Computed values

[r2SCAN meta-GGA] LaPt2Zn4 (space group P42/mnm): Pt–Zn nearest-neighbor distance = 2.59 Å, La–Pt nearest-neighbor distance = 3.01 Å
[r2SCAN meta-GGA] Sr7Ca2 (space group P-62m): Sr–Ca nearest-neighbor distance = 4.00 Å, nearest-neighbour spacing d(Sr–Sr) = 4.14 Å
[r2SCAN meta-GGA] cubic Os1 V1 (space group Pm3̄m): V–Os nearest-neighbor distance = 2.61 Å
[r²SCAN+U+rVV10] trigonal Ba1 Br9 Cs3 Mn2 (space group P3̄m1): Mn–Br nearest-neighbor distance = 2.65 Å, Ba–Br nearest-neighbor distance = 3.09 Å, Cs–Br nearest-neighbor distance = 3.82 Å
[r2SCAN meta-GGA] tetragonal ordered Na₁.₅Li₀.₅TiF₆ (space group P4̄2₁c): Ti–F nearest-neighbor distance = 1.86 Å, Li–F nearest-neighbor distance = 1.87 Å, Na–F nearest-neighbor distance = 2.25 Å
[r²SCAN+rVV10] Y5Te4Se (space group I4/mmm): Y–Se nearest-neighbor distance = 2.74 Å, Y–Te nearest-neighbor distance = 3.02 Å
[r2SCAN meta-GGA] tetragonal Mg1 Pt2 Sc3 (space group P4/mmm): Sc–Pt nearest-neighbor distance = 2.82 Å, Sc–Mg nearest-neighbor distance = 3.08 Å
[r2SCAN meta-GGA] monoclinic Ge1 S2 Te1 Y4 (space group P2/m): Y–S nearest-neighbor distance = 2.76 Å, Y–Ge nearest-neighbor distance = 2.86 Å, Y–Te nearest-neighbor distance = 3.02 Å